Compound & Symmetry & Method & Total magnetic moment per atom [μB/atom] \\
\hline
α-BeI$_2$ & - & r2SCAN+rVV10 & 0.00 \\
CaGa$_2$O$_2$Se$_2$ & P$\bar{3}$m1 & r2SCAN+rVV10 & 0.00 \\